{"compound": "MgCdZnSe3", "space_group": "Imm2", "system": "(010) surface, 6.2 Å film", "method": "DFT-PBEsol", "valence band maximum below the vacuum level [eV]": 5.66}
{"compound": "W2MoCrN4", "space_group": "P-6m2, No. 187", "method": "hybrid DFT (HSE06)", "electronic DOS in a window of about ±0.4 eV centered on the Fermi energy [states/eV per atom]": 0.423}
{"compound": "MgSc2Fe", "space_group": "P4/mmm, No. 123", "system": "(110) slab, t_film = 6.6 Å", "method": "DFT (LDA)", "vacuum work function [eV]": 3.82}
{"compound": "BaSrTe2", "space_group": "R-3m, No. 166", "system": "neutral copper interstitial, 28-atom cell, μ_i = μ_i(pure element)", "method": "MS-PBEl", "remark": "doubtful: it includes the strain energy of another functional's geometry", "defect formation energy [eV]": 1.75}
{"compound": "W2MoS4Te2", "system": "neutral molybdenum antisite on the tellurium site (next to 1 Mo and 2 W) in a sheet, 27-atom cell, μ_i = μ_i(pure element)", "method": "DFT (r2SCAN)", "defect formation energy [eV]": 3.83}
{"compound": "Ag4CuIn", "space_group": "Cm", "system": "neutral In vacancy (12-fold site), 36-atom cell", "method": "WC", "electronic DOS in a window of about ±0.4 eV centered on the Fermi energy [states/eV per atom]": 0.286}
{"compound": "NiTi", "space_group": "Pnma, No. 62", "method": "DFT (r2SCAN)", "unit-cell edge length a [Å]": 5.146, "b-axis length [Å]": 4.071, "unit-cell parameter c [Å]": 5.098}
{"compound": "Sr3Cu9Al2", "space_group": "C2/m, No. 12", "system": "nickel incorporated on the copper sublattice (4-fold site), 1 of 18 replaced", "method": "DFT-PBEsol", "energy of substitution [eV]": -0.14}